monoclinic AlPd₈Zn₂ [C2/m]
functional: r2SCAN
C11: 253 GPa
C12: 143 GPa
C13: 115 GPa
C22: 211 GPa
C23: 150 GPa
C33: 260 GPa

AgIn(SO4)2 [C2/m]
functional: r2SCAN
C44: 23.9 GPa
C55: 16.2 GPa
C66: 25.2 GPa
C15: 15.1 GPa
C25: 17.0 GPa
C35: 16.4 GPa

tetragonal AgHgI₄Li [I4̄]
functional: r2SCAN+rVV10
C11: 21.2 GPa
C12: 16.3 GPa
C13: 14.3 GPa
C33: 20.7 GPa
C44: 8.2 GPa
C66: 9.4 GPa

tetragonal Ru₅Sc₂Si₂W [P4/mbm]
functional: r2SCAN
C11: 351 GPa
C12: 159 GPa
C13: 159 GPa
C33: 401 GPa
C44: 132 GPa
C66: 128 GPa

Re2O4Cl5 [P1]
functional: r2SCAN+rVV10
C11: 19.3 GPa
C12: 7.2 GPa
C13: 8.5 GPa
C22: 23.5 GPa
C23: 8.2 GPa
C33: 26.3 GPa

monoclinic strontium hafnium sulfide [C2/m]
functional: r2SCAN
C44: 36.3 GPa
C55: 30.3 GPa
C66: 32.4 GPa
C15: 11.0 GPa
C25: 7.5 GPa
C35: 27.9 GPa

Sr2Pd4Ge3As [P-4m2]
functional: r2SCAN
C11: 141 GPa
C12: 52.6 GPa
C13: 81.9 GPa
C33: 126 GPa
C44: 36.9 GPa
C66: 19.2 GPa

orthorhombic Sc₃Y [Imm2]
functional: r2SCAN
C11: 96.7 GPa
C12: 20.2 GPa
C13: 39.2 GPa
C22: 107 GPa
C23: 20.0 GPa
C33: 97.8 GPa

Sc2Ni3Si [P63/mmc]
functional: r2SCAN
C11: 293 GPa
C12: 78.5 GPa
C13: 89.4 GPa
C33: 302 GPa
C44: 60.0 GPa

Zn3Ga2Se6 [R3]
functional: r2SCAN
C15: 0.0 GPa

triclinic C₆Ca₃FeMg₂O₁₈ [P1̄]
functional: r2SCAN+U
C11: 196 GPa
C12: 75.6 GPa
C13: 77.0 GPa
C22: 118 GPa
C23: 57.5 GPa
C33: 199 GPa

monoclinic GdKO₁₂P₄ [C2/c]
functional: r2SCAN
C44: 30.4 GPa
C55: 30.6 GPa
C66: 25.8 GPa
C15: -2.1 GPa
C25: 4.0 GPa
C35: -1.4 GPa

LaNi2P2 [P4/nmm]
functional: r2SCAN
C11: 227 GPa
C12: 91.9 GPa
C13: 94.7 GPa
C33: 220 GPa
C44: 101 GPa
C66: 59.7 GPa

tetragonal Ta₃W₄ [I4/mmm]
functional: r2SCAN
C11: 443 GPa
C12: 185 GPa
C13: 182 GPa
C33: 398 GPa
C44: 107 GPa
C66: 108 GPa

Ca2FeTaO6 [P21/m]
functional: r2SCAN+U
C44: 110 GPa
C55: 82.4 GPa
C66: 96.2 GPa
C15: 1.0 GPa
C25: -3.7 GPa
C35: 4.4 GPa

orthorhombic sodium tetrabromogallate [Pnma]
functional: r2SCAN+rVV10
C44: 3.7 GPa
C55: 7.6 GPa
C66: 2.9 GPa